(211)-oriented fluorite-type PtIn2 surface by r2SCAN+rVV10 → surface energy per unit area 1.32 J m⁻²
(02-21)-oriented TlAuO2 surface (R-3m, #166) by r²SCAN → surface energy per unit area 0.69 J m⁻²
(100)-oriented Ba2MgTeO6 surface (Fm-3m, #225) by r2SCAN+rVV10 (remark: may be polar) → surface energy per unit area 1.48 J m⁻²
(100)-oriented NiSnP surface (Pbca, #61), NSP calculation by r²SCAN → surface energy per unit area 1.04 J m⁻²
(001)-oriented potassium orthotungstate surface (C2/m, #12) by r²SCAN → surface energy per unit area 0.26 J m⁻²
(001)-oriented zirconium silicon selenide surface (P4/nmm, #129) by r²SCAN → surface energy per unit area 0.15 J m⁻²
(011)-oriented SrMgCu10 surface (Pmmm, #47) by r²SCAN → surface energy per unit area 1.26 J m⁻²
(100)-oriented TaV2W2Si10 surface (C2, #5) by r²SCAN → surface energy per unit area 2.26 J m⁻²